{"compound": "MoWGe₂Si₂", "space_group": "#38", "system": "manganese replacing tungsten, 1-in-6 replacement", "method": "DFT-PBEsol", "substitution energy [eV]": 0.47}
{"compound": "Bi2Sb2STe5", "space_group": "Cm", "system": "I substituting for Te (site 5 of 5), 1 in 15", "method": "PET-OMat-S (machine-learned potential)", "remark": "doubtful: it includes the strain energy of another functional's geometry", "substitution energy [eV]": -0.14}